Simulation summary

second TS of hydrolytic Si–Sn bond scission by H2O in aqueous SiF3-SnH3 (a molecular model of SiGeSn), 3 further explicit waters, in pure water, associative path; at this point: H transfer
functional: ωB97M-V/SMD//B3LYP-D4
Wiberg bond order (WBO) of the silicon–tin bond to the leaving group: 0.87
intrinsic atomic orbital (IAO) charge on the Si center: 1.61 e
IAO atomic charge on the departing Sn atom: 0.39 e

the first transition state in the aqueous oxidation of the Si-Sn bond of SiH3-SnH3 (a cluster model of SiGeSn) by H2O2, 3 further explicit waters, etchant at 1 mol/L, multistep oxidation; at this point: Si-O forms, Si-Sn breaks and H transfer
functional: ωB97M-V/SMD//B3LYP-D4
Wiberg bond order (WBO) of the silicon–tin bond to the leaving group: 0.40
intrinsic atomic orbital (IAO) charge on the Si center: 0.84 e
IAO atomic charge on the departing Sn atom: -0.01 e
Si-O WBO (bond being formed): 0.50

aqueous Si(OH)3-SnH3, before any attack on the bond shown by the dash
functional: ωB97M-V/SMD//B3LYP-D4
Wiberg bond order (WBO) of the silicon–tin bond to the leaving group: 0.88
intrinsic atomic orbital (IAO) charge on the Si center: 1.52 e
IAO atomic charge on the departing Sn atom: 0.41 e
energy of the highest occupied molecular orbital: -9.431 eV
energy of the lowest unoccupied molecular orbital (which may be diffuse): 0.665 eV

second saddle point along the reaction coordinate for Si–Sn cleavage by OH⁻ in water (SiGeSn modeled as a SiH3-SnH3 cluster), 3 further explicit waters, etchant at 1 mol/L, associative path; at this point: Si-Sn breaks
functional: ωB97M-V/SMD//B3LYP-D4
Wiberg bond order (WBO) of the silicon–tin bond to the leaving group: 0.77
intrinsic atomic orbital (IAO) charge on the Si center: 0.63 e
IAO atomic charge on the departing Sn atom: 0.26 e

second saddle point along the reaction coordinate for Si–Sn cleavage by OH⁻ in water (SiGeSn modeled as a SiH2(OH)-SnH3 cluster), 3 further explicit waters, etchant at 1 mol/L, associative path; at this point: Si-Sn breaks
functional: ωB97M-V/SMD//B3LYP-D4
Wiberg bond order (WBO) of the silicon–tin bond to the leaving group: 0.71
intrinsic atomic orbital (IAO) charge on the Si center: 1.02 e
IAO atomic charge on the departing Sn atom: 0.19 e

second transition state in the aqueous oxidation of the Si-Sn bond of SiF3-SnH3 (a cluster model of SiGeSn) by HO2⁻, 3 further explicit waters, etchant at 1 mol/L, multistep oxidation; at this point: Si-Sn breaks
functional: ωB97M-V/SMD//B3LYP-D4
Wiberg bond order (WBO) of the silicon–tin bond to the leaving group: 0.28
intrinsic atomic orbital (IAO) charge on the Si center: 2.00 e
IAO atomic charge on the departing Sn atom: -0.11 e

TS2 for cleavage of the Si–Sn bond of the SiGeSn model cluster SiF3-SnH3 by HF in water, 3 further explicit waters, etchant at 1 mol/L, associative path; at this point: Si-Sn breaks
functional: ωB97M-V/SMD//B3LYP-D4
Wiberg bond order (WBO) of the silicon–tin bond to the leaving group: 0.18
intrinsic atomic orbital (IAO) charge on the Si center: 2.13 e
IAO atomic charge on the departing Sn atom: -0.10 e

first intermediate in the aqueous cleavage of the Si-Sn bond of Si(OH)3-SnH3 (a cluster model of SiGeSn) by water, 3 further explicit waters, in pure water, associative path; at this point: adduct
functional: ωB97M-V/SMD//B3LYP-D4
Wiberg bond order (WBO) of the silicon–tin bond to the leaving group: 0.69
intrinsic atomic orbital (IAO) charge on the Si center: 1.61 e
IAO atomic charge on the departing Sn atom: 0.17 e

TS2 for cleavage of the Si–Sn bond of the SiGeSn model cluster SiH2(OH)-SnH3 by HF in water, 3 further explicit waters, etchant at 1 mol/L, associative path; at this point: 2 H transfers
functional: ωB97M-V/SMD//B3LYP-D4
Wiberg bond order (WBO) of the silicon–tin bond to the leaving group: 0.91
intrinsic atomic orbital (IAO) charge on the Si center: 0.88 e
IAO atomic charge on the departing Sn atom: 0.38 e

the second transition state in the aqueous oxidation of the Si-Sn bond of Si(OH)3-SnH3 (a cluster model of SiGeSn) by H2O2, 3 further explicit waters, etchant at 1 mol/L, multistep oxidation; at this point: Si-Sn breaks and H transfer
functional: ωB97M-V/SMD//B3LYP-D4
Wiberg bond order (WBO) of the silicon–tin bond to the leaving group: 0.63
intrinsic atomic orbital (IAO) charge on the Si center: 1.65 e
IAO atomic charge on the departing Sn atom: 0.12 e